First-principles data

[r²SCAN] hexagonal Laves phase MgCo2, (10-11) surface plane, a half layer of Co termination above MgCo: direction-averaged surface stress (tensile positive) = 1.5 N/m
[r²SCAN] Ta3W in Cmcm, (010) surface plane, Ta3W termination above Ta3W: direction-averaged surface stress (tensile positive) = 3.0 N/m
[r²SCAN] Ca3Zn8 in Immm, (100) surface plane, Ca3Zn8 termination above Ca3Zn8: direction-averaged surface stress (tensile positive) = 0.3 N/m
[r2SCAN+rVV10] Mg4ZnSe5 in R3m, (11-20) surface plane, Mg4ZnSe5 termination above Mg4ZnSe5: direction-averaged surface stress (tensile positive) = 0.2 N/m
[r²SCAN] TlCu6S4 in I4/mmm, (102) surface plane, a half layer of Cu termination above S: direction-averaged surface stress (tensile positive) = 0.2 N/m
[r²SCAN] Zr3GeN in Cmcm, (130) surface plane, Ge termination above Zr: direction-averaged surface stress (tensile positive) = 2.1 N/m
[r2SCAN+rVV10] Tl2Pb(SeO4)2 in R-3m, (11-20) surface plane, 2 O termination above Tl2PbSe2O4: direction-averaged surface stress (tensile positive) = 0.5 N/m
[r²SCAN] Hf5NiSn3 in P63/mcm, (10-10) surface, ending in Sn over Hf: direction-averaged surface stress (tensile positive) = 3.2 N/m
[r2SCAN+rVV10] BaHfTe3 in Pnma, (001) surface plane, Te termination above Ba: direction-averaged surface stress (tensile positive) = 0.1 N/m
[r2SCAN+rVV10] CdS in P6_3mc, (11-20) surface plane, CdS termination above CdS: direction-averaged surface stress (tensile positive) = 0.2 N/m
[r²SCAN] MnP-type IrSi in Pnma, (011) surface, ending in Si over Ir: direction-averaged surface stress (tensile positive) = -1.0 N/m
[r²SCAN] Sc9Ga3O2 in P-3m1, (0001) surface plane, Sc3Ga termination above O: direction-averaged surface stress (tensile positive) = 1.6 N/m
[r²SCAN] Ni2ZnGe in Fm-3m, (110) surface, ending in Ni2ZnGe over Ni2ZnGe: direction-averaged surface stress (tensile positive) = 3.8 N/m
[r²SCAN] ZrW4O12 in I4/mmm, (301) surface, ending in O over half a plane of W and 2 O: direction-averaged surface stress (tensile positive) = 1.2 N/m
[r²SCAN] Ag2PdSnF8 in P-1, (110) surface plane, F termination above F and F: direction-averaged surface stress (tensile positive) = 0.5 N/m
[r2SCAN+rVV10] Cs2PoI6 in Fm-3m, (111) surface plane, CsI3 termination above Po: direction-averaged surface stress (tensile positive) = 0.0 N/m
[r²SCAN] L12 Mn3Ir in Pm-3m, (110) surface plane, a half layer of MnIr termination above 2 Mn: direction-averaged surface stress (tensile positive) = 1.4 N/m
[r²SCAN] Yb2O2(CN2) in P-3m1, (10-10) surface plane, a half layer of CN2 termination above YbO: direction-averaged surface stress (tensile positive) = 0.0 N/m
[r²SCAN] SrCa(O2)2 in C2/m, (100) surface plane, O termination above O and SrCa: direction-averaged surface stress (tensile positive) = 1.6 N/m
[r²SCAN] Y2CuZn2 in C2/m, (001) surface plane, Zn termination above Cu: direction-averaged surface stress (tensile positive) = 0.8 N/m
[r2SCAN+rVV10] stannite Cu2ZnSiTe4, (101) surface plane, a half layer of Zn termination above Te: direction-averaged surface stress (tensile positive) = -0.2 N/m
[r²SCAN] Mg3Nb6O11 in P-3m1, (0001) surface plane, a half layer of Mg termination above Mg and 3 O: direction-averaged surface stress (tensile positive) = -1.7 N/m
[r²SCAN] Pt2ZnAl2 in P-3m1, (10-10) surface, ending in half a plane of Zn over PtAl: direction-averaged surface stress (tensile positive) = 0.7 N/m
[r²SCAN] Y12Ni6Sn in Im-3, (100) surface plane, 4 Y termination above Ni: direction-averaged surface stress (tensile positive) = 0.4 N/m